{"compound": "amorphous SiO2 with 4.1 OH per nm²", "system": "(2,4-dimethylpentadienyl)(ethylcyclopentadienyl)ruthenium adsorbed on a full inhibitor layer of (dimethylamino)trimethylsilane (bound by SiMe3(NMe2) + H* → SiC3H9* + C2H7N; 2.8 per nm²), less one molecule per cell,, 1.45 nm² cell", "method": "HSE06-D3(BJ)//r²SCAN+rVV10", "remark": "not checked against measurements; one patch of a glass that a learned potential made; the slab has a lower form", "energy of molecular adsorption, with negative values meaning bound [eV]": -0.86}